LAK on r²SCAN geometries run on amorphous indium gallium zinc oxide with an atomic ratio of In:Ga:Zn = 2:1:2, O atom (bonded to 1 Ga and 2 Zn at 1.78 to 1.96 Å), defect-free, melt-quenched sample 2 (remark: such values missed their lab check; a learned potential made the glass) finished: oxygen-17 quadrupolar coupling C_Q = 4.90 MHz
PBEsol on HSE06 geometries run on wurtzite AlN (P63mc), vacancy of Al next to a vacancy of N, charge +3, spin 3/2, about Cs symmetry, nucleus: Al with 4 N at 1.89 to 1.90 Å, 2.84 Å from the atom with the most spin (remark: a state with opposed spins is lower; the ground state is unsure) finished: quadrupole coupling constant CQ(²⁷Al) = 1.10 MHz, Voronoi spin population of the atom = -0.001 electrons
r2SCAN run on monoclinic (P21/c) HfO2 with Mo on 12.5% of the cation sites and compensating vacancies on 6.25% of the cation sites, stress-free, one quasi-random Hf26Mo4O64 cell (remark: not checked against measurements) finished: smallest of the three pseudocubic lattice parameters = 5.081 Å, median of the three pseudocubic lattice parameters = 5.155 Å, longest edge of the pseudocubic cell = 5.323 Å
PBE0-D3(BJ)//ωB97X-D3(BJ) run on the gas-phase dissociative electron attachment e⁻ + W(PF3)2 → W(PF3)⁻ + PF3 (remark: not checked against measurements; a ground state's spin is unsure) finished: thermochemical onset at 0 K = 0.46 eV
LDA run on polar orthorhombic (Pca21) ZrO2 with Y on 12.5% of the cation sites, Ge on 6.25% of the cation sites and compensating vacancies on 3.12% of the O sites, stress-free, one quasi-random Zr26Y4Ge2O62 cell, single domain, axis 1 the long one and 3 along the polarization as counted from fluorite (remark: not checked against measurements; the polar phase is strongly distorted) finished: piezoelectric constant e31 = 1.79 C/m2, piezoelectric constant e32 = -0.68 C/m2, piezoelectric constant e15 = 0.18 C/m2, piezoelectric constant e24 = 0.84 C/m2
RPBE//rev-vdW-DF2 run on atomic N adsorbed on Rh(111) precovered with 5.0 CH3C per nm², 1.01 nm² cell (remark: the same calculation in rev-vdW-DF2 missed its lab check on clean surfaces) finished: formation energy referenced to gas-phase NH3 and H2 = 1.02 eV, change in adsorbate binding energy from the clean surface (positive = weakened, negative = strengthened) = 0.26 eV
rev-vdW-DF2 run on bond-breaking step that turns adsorbed AlClI2 into adsorbed AlI2 plus chlorine adatom on Al/Sc-terminated Al3Sc(111) (remark: this method puts whole depositions too far uphill) finished: reaction energy relative to isolated adsorbed species, without coadsorbate interactions = 0.00 eV
r2SCAN run on amorphous indium gallium zinc oxide with an atomic ratio of In:Ga:Zn = 2:1:1, O atom (bonded to 3 In and 1 Ga at 1.93 to 2.44 Å), defect-free, melt-quenched sample 4 (remark: such values missed their lab check; a learned potential made the glass) finished: oxygen-17 quadrupolar coupling C_Q = -1.79 MHz, EFG asymmetry parameter η = 0.73
transition-state theory on r²SCAN+rVV10 run on clean TiN(100) surface, reaction MoO2Cl2 → MoO2Cl* + Cl* at a full inhibitor layer of pyridine (bound by pyridine → C5H4N* + ½ H2; 4.5 per nm²), at a gas pressure of 10 Pa, in a 1.78 nm² simulation cell (remark: not checked against measurements; from a constrained structure, not a true saddle; the adsorbed precursor is ionized, so this holds only at about one per cell; the top may be a constrained point on the way into the layer; with estimated vibrations) finished: Arrhenius parameter Ea for the rate constant from the adsorbed state at 400 °C = 0.57 eV, log₁₀ of the Arrhenius prefactor for the surface reaction starting from the adsorbed state, in s⁻¹, at 400 °C = 12.0, log10 of the surface reaction rate constant relative to the adsorbed state, k in s⁻¹, T = 400 °C = 7.7, log10(r_fwd / s⁻¹) per site at 400 °C, reverse reaction neglected = 3.4
PBEsol on r²SCAN+rVV10 geometries run on freestanding (001) film of orthorhombic TiO2 (brookite, space group Pbca) with a thickness of 6 cation layers, planes indexed in a 9.2 × 5.4 × 5.1 Å lattice, strained by -2% along both in-plane axes, bare surfaces (remark: not checked against measurements) finished: surface formation energy (mean of both faces, relative to the equally strained crystal) = 1.06 J m-2, abs(E_vac(top face) − E_vac(bottom face)) = 0.00 eV
r2SCAN run on a-GaZnO (Ga:Zn = 2:1), Ga atom (bonded to 5 O; 2.72 Å from the defect) at interstitial H (charge +1; as a hydroxyl; nearest metals Ga at 2.4 Å, Zn at 2.5 Å, Zn at 2.5 Å, Ga at 2.7 Å and Ga at 2.8 Å) (remark: such values missed their lab check; a learned potential made the glass) finished: ⁷¹Ga quadrupole coupling constant (C_Q) = 12.0 MHz, EFG asymmetry parameter η = 0.74
rev-vdW-DF2 run on Si2 adsorbed on Al-terminated Al3Ti(110) finished: net Bader charge of the adsorbate = -2.38 e, work function shift on adsorption at 1 adsorbate per 1.4 nm² = 0.25 eV, largest harmonic frequency of the adsorbed species = 297 cm^-1
B3LYP-D4/C-PCM run on TS3 of the aqueous SiF3-NHSiH3 + H2O reaction assisted by H2SO4 (Si–N cleavage, cluster model of SiN_x), 3 further explicit waters, etchant at 1 mol/L, its parts already together, associative path; at this point: Si-O forms finished: internuclear distance of the scissile Si–N bond to the leaving group = 1.912 Å, imaginary frequency magnitude = 56 cm^-1, r(Si–O, forming) = 3.060 Å, angle between the forming bond and the leaving-group bond = 87 deg
rev-vdW-DF2 run on the reaction AlCl2* → AlCl* + Cl* on Ru(0001) (remark: this method missed its lab check) finished: activation energy from the adsorbed reactant = 0.05 eV
DD-r²SCAN run on monoclinic HfO2 (P21/c), interstitial Ti, in its lowest form at each charge (remark: the supercell may bias an open shell's anisotropy; not checked against measurements) finished: formation energy shift per percent of tensile biaxial (001) strain, q = +3, at EF = EV = -117 meV/%, linear coefficient of E_f(ε) for uniaxial stress in the [100] direction, ε > 0 in tension, charge state +3, εF at the VBM = 67 meV/%
ωB97M-V without VV10//ωB97X-D3(BJ) run on gaseous MoO2(Me-amd), name: (N,N'-dimethylacetamidinato)dioxomolybdenum (remark: not checked against measurements) finished: isotropic static electronic polarizability = 16.0 Å^3
HSE06 on r²SCAN geometries run on SiGe (F-43m) with Bi on 3.7% of the Si sites (8.7×10²⁰ cm⁻³), ordered alloy, periodic array of neutral dopants, at the undoped r2SCAN lattice, no spin-orbit coupling (remark: this method missed its lab check) finished: optical effective mass m*_opt from rigidly filling the undoped host's conduction band with as many electrons = 0.368 mₑ, unscreened plasma energy Ep for an equal density of conduction electrons in the frozen band structure of the undoped crystal = 1.80 eV
DD-PBE0 run on single F-for-O substitution in amorphous-phase Ga2O3, replacing O that was bonded to Ga at 1.86, 1.94, 2.05 and 2.08 Å, Fermi energy at the conduction band edge, with respect to ½F2 and ½O2 (remark: a learned potential made the glass; not checked against measurements; one site in one model; the ion has left its site, so it's more like an interstitial near a neutral vacancy) finished: ΔEf (charge -1) = 0.00 eV
r2SCAN run on ZnO (P6_3mc), B4 structure, fully relaxed (pure) shear in the (10-10)[0001] system (remark: past the first instability in r2SCAN) finished: true shear stress τ at γ = 31.5% = 11.5 GPa, true shear stress τ at γ = 32.6% = 11.5 GPa, true shear stress τ at γ = 35% = 11.2 GPa
r2SCAN run on Lu3Ni7B2 (P6_3/mmc), relaxed using the r2SCAN functional finished: average Fermi velocity = 3.25 ×10⁵ m/s
LAK on r²SCAN geometries run on amorphous InGaZnO4 of low density (4.75 g/cm³), In atom (bonded to 5 O; 2.63 Å from the defect) at interstitial H (charge +1; as a hydroxyl; nearest metals In at 2.6 Å, In at 2.6 Å, Ga at 2.8 Å, Zn at 3.4 Å and In at 3.5 Å) (remark: such values missed their lab check, which had only other elements; a learned potential made the glass; the sign means little, as η is near 1) finished: QCC C_Q for In-115 = -141 MHz
transition-state theory on ωB97M-V//r²SCAN+rVV10 run on a-MoO3 with 4.1 OH/nm² (Mo native oxide model), reaction OH* + AcOH → OAc* + H2O (AcOH = acetic acid), at a gas pressure of 10 Pa, in a 1.46 nm² simulation cell (remark: r2SCAN+rVV10 missed its lab check on sticking probabilities; a lower path may exist; one patch of a glass that a learned potential made) finished: Arrhenius parameter Ea for the rate constant from the adsorbed state at 250 °C = 0.56 eV, log10 of the surface reaction rate constant relative to the adsorbed state, k in s⁻¹, T = 250 °C = 6.9, base-10 logarithm of the reverse rate coefficient in s⁻¹ at 250 °C = 11.5, log10 of the probability of reaction per gas-surface collision at 250 °C = -2.0
rev-vdW-DF2 run on gaseous C3H9NOSi (SMILES CC(C)=NO[SiH3]), from the crystal with space group P21/c, 4 formula units per primitive cell finished: magnitude of the molecular dipole = 2.02 D, minimum harmonic wave number = 61 cm^-1, mean r(Si–O) = 1.685 Å
PBEsol run on S_Ni substitutional defect at the Σ5 (310)[001] symmetric tilt GB in NiSi2 (fluorite), 0.92 nm² per solute atom (remark: not checked against measurements; the solute relaxes over 1 Å off that site) finished: solute binding energy at the most stable site relative to a substitutional site in bulk NiSi2, negative if bound = -2.36 eV